First-principles data

Calculations on GaN (wurtzite), Mg content 16.7% and Sn content 16.7% of cation sites (σ = 0, Ga₃₂Mg₈Sn₈N₄₈ SQS (one configuration), homogeneous P reversal, wurtzite → h-BN-like → inverted wurtzite) with DFT (LDA) (remark: the same calculation in r2SCAN+rVV10 missed its lab check; real films switch at far lower fields) yield an intrinsic coercive field from the path's steepest slope (forward) of 32.1 MV/cm and an intrinsic coercive field from the path's steepest slope (backward) of 31.9 MV/cm.
With DFT (r2SCAN), we obtain for CdTe (F-43m) with I on 6.25% of the Te sites (9.0×10²⁰ cm⁻³) (periodic array of neutral dopants, at the undoped r2SCAN+rVV10 lattice, no spin-orbit coupling) (remark: the same calculation in HSE06 missed its lab check; the sampled k-points may miss some valleys) a rise of the absorption edge (undoped host with as many electrons in jellium) of 1.258 eV, an optical effective mass (undoped host with as many electrons in jellium) of 0.367 m_e and a unscreened plasma energy (undoped host with as many electrons in jellium) of 1.84 eV.
Calculations on a near-interface Ga dangling bond with three As back-bonds at Al₂O₃/In₀.₅Ga₀.₅As(110) (0.8 Å into the In0.5Ga0.5As from interface 2, the lower (110) face of In0.5Ga0.5As against Al2O3, total charge +1, reaction: Ga-H + H on an anion → bare Ga + H2) with DFT (r2SCAN) (remark: one path at one site in one model; an end point may not be fully relaxed; the path dips below its start; not checked against measurements) yield an energy of the initial state relative to the neutral dangling bond alone, H2 in the gas and a hole at the valence edge of In0.5Ga0.5As of -0.91 eV.
With r2SCAN+rVV10, we obtain for the band of the O-H stretch of hydrogen-bonded OH bonded to two Al (the higher in wavenumber of 2 such; one mode per cell) on a-Al₂O₃ with 7.2 surface OH sites per nm² (cell covering 1.1 square nanometres) (remark: such values missed their lab check in r2SCAN+rVV10; one small patch, and a learned potential made the glass) a harmonic wavenumber of 3562 cm-1 and a harmonic wavenumber with D in place of H of 2592 cm-1.
Calculations on an O atom (bonded to C, and to Al of the surface; O-C 1.21 Å, O-surface Al 1.87 Å; one of 2 alike) of intact adsorbed Mo(CO)6 on AlN(101̄0) (clean surface) (surface concentration Γ = 1.08 nm⁻²) with r2SCAN ΔSCF on r2SCAN+rVV10 geometries (remark: not checked against measurements; a bond of the surface opens) yield a core-level O 1s binding-energy shift (relative to O bonded to C in gaseous hexacarbonylmolybdenum) of -1.74 eV, an initial-state part of the O 1s shift (relative to O bonded to C in gaseous hexacarbonylmolybdenum) of -0.44 eV and a final-state (screening) part of the O 1s shift (relative to O bonded to C in gaseous hexacarbonylmolybdenum) of -1.30 eV.
With r2SCAN on r2SCAN+rVV10 geometries, we obtain for a C atom (bonded to 3 H and O; C-O 1.48 Å) of intact adsorbed SiPh(OMe)3 on dehydrated a-SiO₂ surface carrying free OH groups (1.4 per nm²) alongside strained, exposed Si atoms (surface concentration Γ = 0.69 nm⁻²) (remark: one small patch, and a learned potential made the glass; the surface is metastable, as it has a lower form; at best metastable, as a reacted form is lower) a Bader charge of C (ground state) of 0.37 e, a Bader charge of C (with the core hole, counting its charge) of -0.61 e and an adsorbate's gain of Bader electrons with the core hole (which overstates the charge transfer) of 0.09.
Calculations on a regular Si-Si bond with added OH near the interface of Si4O5N2 on Si(001) (1.0 Å deep in Si, measured from interface 1) with hybrid DFT (HSE06) (remark: one site in one model; a metastable level; a lower structure may be missing; its rebonding leaves an atom further out short of a bond; the defect moves or rebonds away from this site; this method missed its lab check) yield a transition level above valence band of Si (0/-1) of 0.25 eV.
With r2SCAN+rVV10, we obtain for an isolated Os adatom on fully H-terminated diamond(111), one H per top C atom (remark: the adatom is metastable, as it's lower once it enters or rearranges the surface; it has partly or wholly broken a bond of the surface) a distance to the nearest H atom (at its lowest site) of 1.59 Å, a height above the clean surface's outermost atom (at its lowest site) of 0.92 Å, a Bader charge (at its lowest site) of 0.34 e and a magnitude of its Hirshfeld spin moment (at its lowest site) of 1.87 μB.